r2SCAN run on alpha-SnO (space group P4/nmm), F_O-H_i, in the q = 0 charge state (remark: such values missed their lab check, which had only other elements) finished: mean initial-state Sn 3d binding energy shift of 2 atoms at 2.3 Å from the defect centre, relative to the pristine crystal = -0.05 eV, mean initial-state Sn 3d binding energy shift of 2 atoms at 2.5 Å from the defect centre, relative to the pristine crystal = -0.02 eV, mean initial-state Sn 3d binding energy shift of 2 atoms at 4.2 Å from the defect centre, relative to the pristine crystal = -0.01 eV, mean initial-state Sn 3d binding energy shift of 2 atoms at 4.3 Å from the defect centre, relative to the pristine crystal = -0.08 eV, mean initial-state Sn 3d binding energy shift of 2 atoms at 4.4 Å from the defect centre, relative to the pristine crystal = 0.07 eV